First-principles data

## vysotskite (PdS) (space group #84)
r2SCAN+rVV10 results
lowest optical vibration: 86 cm⁻¹
highest vibration at Γ, with the longitudinal shift: 395 cm⁻¹

## NaLa2O2(PO4) (space group #5)
r2SCAN+rVV10 results
density: 4.75 g/cm³
cohesive energy: 6.18 eV/atom

## BaCu2O2 (space group #141)
an independent-particle absorption spectrum (r2SCAN+rVV10, shifted to HSE06's gap) results
birefringence at 589 nm: 0.050
refractive index at 589 nm: 2.39
calculated height of the onset of absorption above the band gap: 0.16 eV

## YCoB2 (space group #62)
r²SCAN results
spin polarisation of the current, negative for the minority spin: 0.0 %
lowest plasma frequency of any direction: 1.31 eV
highest plasma frequency of any direction: 1.47 eV
resistivity times mean free path: 54.3 10⁻¹⁶ Ω m²
resistivity times mean free path, along the best axis: 48.8 10⁻¹⁶ Ω m²
resistivity times mean free path, along the worst axis: 58.3 10⁻¹⁶ Ω m²